NpBr3 (space group P63/m) | r2SCAN+rVV10 | bulk modulus B 36 GPa
Tl3Mn2PuSe6 (space group C2/m) | r2SCAN+rVV10 | average QTAIM charge of Tl 0.53 e | average QTAIM charge of Mn 1.19 e | average QTAIM charge of Pu 1.77 e | average QTAIM charge of Se -0.96 e
Ir2CuSn (space group Fm-3m), Sn-119 Mossbauer data | r²SCAN | δ(Sn) relative to CaSnO3 or SnO2 1.03 mm/s | quadrupole splitting (QS) at the Sn site 0.00 mm/s
CsCl-type CaPd | r²SCAN | interband contribution to ε_2 at 3 eV 5.4 | interband contribution to ε_2 at 5 eV 3.3
CrCoIr3 (space group P-1) | r²SCAN | V/N 13 Å³ per atom
CrMn3Ir12 (space group P4/mmm) | r²SCAN | ΔE_f -0.2 eV atom⁻¹
CuMg3Cl8 (space group C2/m) | r2SCAN+rVV10 | effective mass of holes at 15° to the a-axis 3.0 m_0 | hole effective mass along b 6.7 m_0 | m_h at 15° to the (001) plane normal 7.5 m_0
Ca2LaAu3 (space group P4/mmm) | r²SCAN | average QTAIM charge of Ca 1.39 e | average QTAIM charge of La 1.50 e | average QTAIM charge of Au -1.43 e